At the DFT (LDA) level, a two-dimensional (2D) nanosheet of NiSnO2Cl2 (uniaxial strain εxx = +1.5%, x ∥ shortest lattice vector) (remark: doubtful) shows a uniaxial stress, positive in tension of 1.706 N/m. According to DFT-PBE, a two-dimensional (2D) nanosheet of MoS3 (molybdenum(VI) sulfide) (uniaxial strain εxx = +0.75%, x ∥ shortest lattice vector) has a uniaxial stress, positive in tension of 0.289 N/m. According to PBE+D3(BJ), a two-dimensional (2D) nanosheet of SnCuO2 (uniaxial ΔL/L0 = -1.2% along the in-plane direction orthogonal to a shortest lattice vector) has a uniaxial stress, positive in tension of -0.688 N/m.